Calculated properties

## GeBi3SbTe7 (P3m1)
rev-vdW-DF2 results
formation energy: -0.2 eV/atom

## cubic perovskite calcium zirconium oxide
PET-OMAD-S (machine-learned potential) results
lowest Γ-point phonon frequency excluding acoustic modes (imaginary reported as negative): -177.0 cm-1

## gadolinium oxyselenide (P-3m1)
HSE06 results
magnetic moment: 2.8 μ_B/atom

## Ge3C (P3m1), applied [11-20]–[1-100] shear of +2.25%
GFN1-xTB (tight binding) results
density of states within about 0.2 eV of the Fermi energy: 0.109 states/eV per atom
ΔE vs. the undeformed cell: 0.918 meV per atom
shear stress σs: 0.682 GPa